First-principles data

InGaZnO4 (indium gallium zinc oxide), O knock-on, layered, Ga/Zn-ordered structure, axes b < a < c, bonded to 3 In and 1 Zn, 182-atom cell at 0 K, kicked along [-0.12 -1 0.98], 48° from pointing at a bonded neighbour, on a line that passes 0.6 Å from the Ga atom 4.5 Å ahead, one trajectory after a recoil of 15.7 eV | r2SCAN molecular dynamics (remark: may be off, as a trajectory didn't conserve energy well) | PKA kinetic energy at t = 2.45 fs: 14.92 eV | PKA kinetic energy at t = 4.09 fs: 13.63 eV | PKA kinetic energy at t = 5.76 fs: 11.88 eV | PKA kinetic energy at t = 8.39 fs: 9.08 eV | PKA kinetic energy at t = 12.41 fs: 6.76 eV | PKA kinetic energy at t = 18.44 fs: 5.49 eV